| Crystal | Symmetry | Case | Theory | Remark | Result |
|---|---|---|---|---|---|
| wurtzite ZnO(0001) capacitor with shorted MoSi$_{2}$(110) electrodes | - | 8 cation planes thick, tetragonal MoSi2 strained to fit the film, abrupt single-domain model, planes counted from the interface that the polarization points away from | r2SCAN+rVV10 | not checked against measurements; the electrode is strained by up to 5.6% | out-of-plane polar cation-anion offset in cation plane 7 0.64 Å; out-of-plane polar cation-anion offset in cation plane 8 0.71 Å |
| cubic BN (F-43m) with Ge on 6.25% of the B sites (5.3×10²¹ cm⁻³) | - | periodic array of neutral dopants, at the undoped r2SCAN lattice, no spin-orbit coupling | LAK on r2SCAN geometries | not checked against measurements; the Fermi level is uncertain | Fermi level above the conduction band edge 1.133 eV |
| rutile SnO$_{2}$(110) hydroxylated to 4.7 terminal OH and 4.7 bridging OH per nm² | - | In atom (in CH3In; bonded to C, and to 4 O of the surface) of the adsorbed product of the step O-H* + O-InMe2* → (O)2InMe* + CH4 (earlier: InMe3 binds at O-H and loses Me as CH4), coverage 0.78 per nm² | r2SCAN on r2SCAN+rVV10 geometries | the product may have lower forms | Bader charge of In (ground state) 1.71 e; Bader charge of In (with the core hole, counting its charge) 2.12 e; adsorbate's gain of Bader electrons with the core hole (which overstates the charge transfer) 0.38 |
| reactant complex of the gas-phase reaction Mo(MeCp)(CO)(NO) + Si(OH)(OSiH3)3 → MoH(OSi(OSiH3)3)(MeCp)(CO)(NO) | - | singlet; second reactant: a molecular model of a lone silanol; surface modeled: silica | ωB97X-D3(BJ) | - | entropy at 298 K and 1 bar relative to the separated reactants -229.5 J/(mol K); Mo-Si distance (additional bond between the two reactants) 2.47 Å; Mo-Si Mayer bond order (additional bond between the two reactants) 0.75; Mo-H distance (additional bond between the two reactants) 1.72 Å; Mo-H Mayer bond order (additional bond between the two reactants) 0.62; total Hirshfeld charge on the first reactant's atoms 0.22 e |
| hexagonal germanium oxide | - | F$_{\mathrm{O}}$-Y$_{\mathrm{Ge}}$ associate, charge -2, atom: O with 1 Ge at 1.70 Å and 1 Y at 2.12 Å, 2.1 Å from the defect | HSE06 ΔSCF on r2SCAN geometries | such values missed their lab check | core-level O 1s binding-energy shift (relative to the perfect crystal) -2.84 eV |
| bare AlN(10-10) surface | - | ordered monolayer of the thiol C11H25NS (R-SH → RS* + H*, R = 11-aminoundecyl, H* on a surface anion), 2.59 molecules per nm², 2 per cell | r2SCAN+rVV10 on rev-vdW-DF2 geometries | this kind of calculation missed its lab check; such changes were mostly too negative | change in work function on coating (the step in the vacuum level, with no band bending) -1.42 eV |
| bare Ru(0001) surface | - | band of the bend of CH bonded to two C and two Ru (mixed with the skeletal bend at CH bonded to two C and two Ru; bend of CH bonded to two C and Ru; the lower in wavenumber of 2 such; one mode per cell) at the reacting site after the step RuCp2 → Ru(C5H5)* + C5H5*, 1.0 nm² cell | r2SCAN+rVV10 | not checked against measurements; the product may have lower forms | infrared intensity (per cell, field normal to the surface) 0.2 km/mol |
| TaB$_{2}$ (tantalum diboride) | #191 | Ru diffusing by the vacancy mechanism, on Ta's site, paired with a vacancy of Ta | PBEsol on r2SCAN geometries | the same calculation in r2SCAN missed its lab check | activation energy of diffusion at a fixed vacancy concentration 5.04 eV |
| amorphous InZnO_x (In/Zn = 1/2) | - | O atom (bonded to 1 In and 3 Zn; 3.53 Å from the defect) (the higher in coupling of 2 such) at an O vacancy holding one H (charge +1; as H on metal; the missing O was bonded to 4 Zn; nearest metals Zn at 1.9 Å, Zn at 1.9 Å, Zn at 2.4 Å, Zn at 3.1 Å and Zn at 3.2 Å) | LAK on r2SCAN geometries | such values missed their lab check; a learned potential made the glass | quadrupole coupling C_Q of ¹⁷O 2.72 MHz |
| β-Si3N4 | P63/m | Al on Si's site next to Mg on Si's site, in its lowest form at each charge | HSEsol | not checked against measurements | relaxation volume (charge -1, Fermi level at the valence band top) 10.5 Å³; relaxation volume (charge -1, Fermi level at the conduction band bottom) 8.4 Å³; slope of the formation energy with tensile biaxial strain in the (001) plane (charge -1, Fermi level at the valence band top) -360 meV/%; slope of the formation energy with tensile strain under uniaxial stress along [100] (charge -1, Fermi level at the valence band top, minimum over orientations) -158 meV/%; slope of the formation energy with tensile strain under uniaxial stress along [100] (charge -1, Fermi level at the valence band top, maximum over orientations) -63 meV/% |
| rock salt AlN with Li on 12.5% of the cation sites and Ta on 12.5% of the cation sites | - | stress-free, one quasi-random Al36Li6Ta6N48 cell | DFT (LDA) | not checked against measurements | lattice constant a 4.087 Å |
| O-deficient orthorhombic Pca2_1 ZrO$_{2}$ with uncompensated vacancies on 3.12% of the O sites | - | (111) film at -2% biaxial strain, Zr32O62 cell, uniform polarization reversal with oxygen crossing the cation planes, through Pbcm | DFT (r2SCAN) | the same calculation in r2SCAN+rVV10 missed its lab check; real films switch at far lower fields | intrinsic coercive field from the path's steepest slope (forward) 12.1 MV/cm; intrinsic coercive field from the path's steepest slope (backward) 12.4 MV/cm |
| amorphous InGaZnO_x (In/Ga/Zn molar ratio 5/1/3) | - | Zn atom (bonded to 4 O; to 5 O without the defect; 3.33 Å from the defect) at interstitial H (charge -1; as a hydroxyl; nearest metals Ga at 2.3 Å, Zn at 2.4 Å, In at 2.7 Å, Zn at 2.8 Å and In at 2.9 Å) | DFT (r2SCAN) | such values missed their lab check; a learned potential made the glass; it may ionize in a larger cell; metals trap two of the electrons, and in HSE06 such forms are almost never as stable as charge +1; includes a lasting rearrangement of the glass | quadrupole coupling C_Q of ⁶⁷Zn -30.1 MHz; field-gradient asymmetry η 0.81 |
| monoclinic zirconium oxide | - | Ir$_{\mathrm{Zr}}$, net spin 1 μB at charge -2 and 0 μB at charge -3 | DFT (r2SCAN) | one charge is never the lowest (negative U); this method missed its lab check | transition level above valence band (-2/-3) 3.12 eV; transition level below conduction band (-2/-3) 1.03 eV |
| 4H-carborundum | - | B$_{\mathrm{Si}}$-Mg$_{\mathrm{Si}}$ associate, on the quasi-cubic site of Si and the quasi-cubic site of Si, net spin 2 μB at charge +1 and 3 μB at charge 0 | HISS + one-dimensional multiphonon theory with HSE06 coupling | the spin is unsure; a lower electronic state was found; the carrier changes its orbital on the way; from an extrapolated curve; such values missed their lab check badly, and real capture can be far faster | direct multiphonon capture cross-section at 300 K (hole capture at charge 0) 2.8e-15 cm² |
| ZrN(100) from a bare start, with 7.2 N per nm² substituted, each by 2 O | - | 0.84 nm² cell | r2SCAN+rVV10 | a rebuilt layer, which a real surface needn't reach | mean Bader charge (added O bonded to 2 Zr) -1.24 e; mean O-Zr bond length (added O bonded to 2 Zr) 1.993 Å |
| the reaction SiH2I2* → SiH2I* + I* on Si-terminated NiSi2(111) precovered with 15.6 Si per nm² | - | 1.15 nm² cell | rev-vdW-DF2 | - | Si-I distance in the transition state (breaking bond) 2.56 Å; magnitude of the transition state's imaginary frequency (rigid slab) 89 cm-1; net Bader charge on the adsorbate in the transition state -0.14 e; zero-point correction to the forward barrier -0.02 eV |
| amorphous InZnO_x (In/Zn = 1/1) | - | In atom (bonded to 5 O; to 6 O without the defect; 2.31 Å from the defect) at an O vacancy with one H 4.6 Å away (charge -1; as H on metal; the missing O was bonded to 3 In and 1 Zn; the metals nearest to the vacant site are In at 1.7 Å, In at 2.3 Å, In at 2.5 Å, In at 2.5 Å and Zn at 3.5 Å) | DFT (r2SCAN) | not checked against measurements; a learned potential made the glass; it may ionize in a larger cell; metals trap two of the electrons, and in HSE06 such forms are almost never as stable as charge +1; without the cell's charged background, about 0.2 eV higher per unit of positive charge; with the core hole its sign may differ | initial-state In 1s binding-energy shift (relative to its element's mean in the defect-free film) 0.38 eV; initial-state In 1s binding-energy shift (relative to the same atom without the defect) 0.52 eV |
| C (carbon) | #227 | substitutional vanadium, charge -1, spin 1, about Td symmetry, nucleus: C with 4 C at 1.54 Å, 3.56 Å from the atom with the most spin, mean of 6 alike | hybrid DFT (HSE06) | - | principal ¹³C hyperfine value (smallest in size) -0.45 MHz; principal ¹³C hyperfine value (middle in size) -0.46 MHz; principal ¹³C hyperfine value (largest in size) 0.93 MHz; core-polarization part of the isotropic ¹³C hyperfine coupling -0.01 MHz |
| zincblende gallium(III) phosphide | - | Te$_{\mathrm{P}}$-V$_{\mathrm{P}}$ associate, charge +1, spin 1/2, about C1 symmetry, nucleus: P with 4 Ga at 2.35 to 2.38 Å, 2.38 Å from the atom with the most spin | hybrid DFT (HSE06) | this charge is never the stable one | net spin on the atom (in its Voronoi cell) 0.051 electrons; net s spin on the atom (in its PAW sphere) 0.004 electrons; net p spin on the atom (in its PAW sphere) 0.020 electrons; net d spin on the atom (in its PAW sphere) 0.003 electrons |
| amorphous InGaZnO_x (In/Ga/Zn molar ratio 1/4/1) | - | In atom (bonded to 5 O; 3.62 Å from the defect) at an O vacancy holding one H (charge +1; as H on metal; the missing O was bonded to 1 In, 1 Ga and 1 Zn; nearest metals Ga at 1.9 Å, In at 2.1 Å, Zn at 2.2 Å, Ga at 3.5 Å and Zn at 3.6 Å) | DFT (r2SCAN) | such values missed their lab check, which had only other elements; a learned potential made the glass | quadrupole coupling C_Q of ¹¹⁵In 168 MHz; field-gradient asymmetry η 0.50 |
| [CuCl]3 + CH$_{3}$CH$_{2}$I + H$_{2}$ thermal ALD of Cu on an Cu(111) substrate, reactants dosed in the order listed | - | doses: 10 Pa for 2 s then 100 Pa for 10 s then 100 Pa for 10 s, with 5 s purges | a mean-field microkinetic model on rev-vdW-DF2 (worse than guessing on published processes) | this model missed its lab check; growth may be false or begin too cold, as the functionals may put it too far downhill; self-limited growth | net Cu growth per cycle (200 °C) 1.6 atoms/nm²; net Cu growth per cycle (300 °C) 7.2 atoms/nm²; net Cu growth per cycle (400 °C) 7.3 atoms/nm² |
| Ir(111) covered by a quarter monolayer of fcc-hollow O in a (2×2) structure | - | band of the bend of CH bonded to two C and Ru (mixed with the C-C stretch of CH bonded to two C and Ru; the 4th highest in wavenumber of 7 such; one mode per cell) at the reacting site after the step RuCp2 → C10H9Ru* + H* (RuCp2 dissociates at a C-H bond of a ring), 1.0 nm² cell | DFT-PBEsol | not checked against measurements; the product may have lower forms | infrared intensity (per cell, field normal to the surface) 0.2 km/mol |
| a single W adatom on Ta(110) with Ni in a quarter of its top layer | - | - | DFT-PBEsol | the same calculation in r2SCAN+rVV10 missed its lab check on metal adatoms; the adatom is metastable, as it's lower once it enters or rearranges the surface; the added element's arrangement is assumed | adsorption energy from the free atom (negative if bound) -7.366 eV |
| the reaction Ni(EtCp)2* → Ni(cyclo[C(CHCH3)CHCHCHCH])(EtCp)* + H* on Ni/Si-terminated NiSi(111) precovered with 1.3 (EtCp) per nm² | - | 1.54 nm² cell | rev-vdW-DF2 | this method missed its lab check on clean surfaces' barriers; the clean surface's cell may differ in width | energy of the transition state less that on the clean surface, both relative to the gas -0.01 eV |
| amorphous InGaZnO_x (In/Ga/Zn molar ratio 3/2/1) | - | O atom (bonded to 1 In and 2 Ga; 2.27 Å from the defect) at interstitial H (charge +1; as a hydroxyl; nearest metals Ga at 2.4 Å, Zn at 2.5 Å, Ga at 2.8 Å, Zn at 2.9 Å and Ga at 3.1 Å) | DFT (r2SCAN) | not checked against measurements; a learned potential made the glass; without the cell's charged background, about 0.2 eV higher per unit of positive charge; with the core hole its sign may differ | initial-state O 1s binding-energy shift (relative to its element's mean in the defect-free film) 0.70 eV; initial-state O 1s binding-energy shift (relative to the same atom without the defect) 0.20 eV |
| 2H-tungsten(IV) selenide | - | V$_{\mathrm{W}}$-H$_{\mathrm{i}}$ associate, 2H polytype, at the measured lattice, charge +1 | DFT (r2SCAN) | the ground state's spin is unsure | Bader charge of Se (one atom 0.6 Å from the defect's centre) -0.15 e; Bader charge of W (mean over 2 atoms 2.6 Å from the defect's centre) 1.15 e; Bader charge of Se (one atom 2.8 Å from the defect's centre) -0.41 e; Bader charge of Se (mean over 2 atoms 2.9 Å from the defect's centre) -0.46 e; Bader charge of Se (one atom 3.3 Å from the defect's centre) -0.53 e; Bader charge of Se (mean over 2 atoms 3.7 Å from the defect's centre) -0.53 e |
| TiN (titanium mononitride) | #225 | open step along [11-2] on the N-terminated (111) surface, unreconstructed, one layer high, from the vicinal (7 11 9) surface with terraces 13.4 Å wide, lowest-energy edge termination in PBEsol at midway chemical potentials, whose least coordinated atom is N with 3 neighbours, with 1 fewer N atom per period than the crystal and its terraces would have, for the N atom with 5 neighbours within 2.53 Å | DFT-PBEsol | - | outward displacement from the bulk site (normal to the vicinal surface) -0.11 Å; mean change in its bond lengths from the bulk -1.8 % |
| monoclinic hafnium dioxide | - | Sn$_{\mathrm{Hf}}$-W$_{\mathrm{Hf}}$ associate, charge -1, spin 1/2, about C1 symmetry, nucleus: O with 2 Hf at 2.01 to 2.10 Å and 1 Sn at 2.06 Å, 4.61 Å from the atom with the most spin | DD-PBE0 on HSE06 geometries | this charge is never the stable one; may be spin-contaminated | isotropic ¹⁷O hyperfine coupling a 52.2 MHz; axial ¹⁷O hyperfine coupling b (A∥ = a + 2b) 8.28 MHz; quadrupole coupling eQVzz/h of ¹⁷O -1.96 MHz; net spin on the atom (in its Voronoi cell) -0.051 electrons |
| Si–Si bond rupture in aqueous medium with OH⁻ as the etching species (silicon represented by the cluster SiH(SiH$_{3}$)$_{2}$–SiH$_{3}$) | - | 4 further explicit waters, etchant at 1 mol/L, associative path | ωB97M-V/SMD//B3LYP-D4 | this method missed its lab check | gas-phase electronic part of the Gibbs energy barrier at 25 °C -57.7 kJ/mol; continuum solvation part of the Gibbs energy barrier at 25 °C 56.2 kJ/mol; zero-point part of the Gibbs energy barrier at 25 °C 8.5 kJ/mol; thermal enthalpy part of the Gibbs energy barrier at 25 °C 2.0 kJ/mol; entropic (-TΔS) part of the Gibbs energy barrier at 25 °C 48.3 kJ/mol |
| alpha-aluminium oxide | - | C$_{\mathrm{O}}$-C$_{\mathrm{O}}$ associate, charge 0, spin 1, about C1 symmetry | r2SCAN on HSE06 geometries | - | net spin on all the Al atoms 0.44 electrons; net spin on all the C atoms 1.29 electrons; net spin on all the O atoms 0.27 electrons |
| HfN (hafnium mononitride) | #225 | Rh dissolved, rich limits set by the pure elements or spontaneous vacancies, ignoring other compounds | PBEsol on r2SCAN geometries | not checked against measurements | equilibrium activation energy of diffusion as an interstitial, from its most stable site (Hf-rich) 6.36 eV; equilibrium activation energy of diffusion as an interstitial, from its most stable site (N-rich) 7.37 eV |